Computed values

We ran harmonic transition-state theory on r2SCAN+rVV10//rev-vdW-DF2 on the reaction cyclo[C(CH3)(O)CHCHCHCH]* → (MeCp)* + O* on Ru(0001) (remark: the same calculation in rev-vdW-DF2 missed its lab check on barriers) and found that its log10 k_fwd (s⁻¹) at 200 °C is 11.3, its log10 k_fwd (s⁻¹) at 300 °C is 11.6, its log10 k_fwd (s⁻¹) at 400 °C is 11.8 and its common logarithm of the rate constant of the back reaction in s⁻¹ per site, at 300 °C and unit coverages is -2.9.
We ran harmonic transition-state theory on RPBE//rev-vdW-DF2 on the HCOOH* + Cl* → HCOO* + HCl* step on the (111) surface of Rh and found that its log₁₀(k1/s⁻¹), forward step, per site with θ = 1 for each adsorbed reactant, T = 200 °C is 5.5, its log₁₀(k1/s⁻¹), forward step, per site with θ = 1 for each adsorbed reactant, T = 300 °C is 6.9, its log₁₀(k1/s⁻¹), forward step, per site with θ = 1 for each adsorbed reactant, T = 400 °C is 7.9 and its common logarithm of the rate constant of the back reaction in s⁻¹ per site, at 300 °C and unit coverages is 12.6.
When the reaction MoH2(EtCp)2* + O* → MoH2(EtCp)* + cyclo[C(CH2CH3)(O)CHCHCHCH]* on Mo(110) is calculated with harmonic transition-state theory on rev-vdW-DF2 (remark: this method missed its lab check on barriers; the saddle is only one stage's, and another may be higher; the barrier may be too low, as DFT didn't follow the whole path; DFT didn't follow the whole path), the log₁₀(k1/s⁻¹), forward step, per site with θ = 1 for each adsorbed reactant, T = 200 °C is -8.8, the log₁₀(k1/s⁻¹), forward step, per site with θ = 1 for each adsorbed reactant, T = 300 °C is -5.1, the log₁₀(k1/s⁻¹), forward step, per site with θ = 1 for each adsorbed reactant, T = 400 °C is -2.5 and the common logarithm of the rate constant of the back reaction in s⁻¹ per site, at 300 °C and unit coverages is 6.1.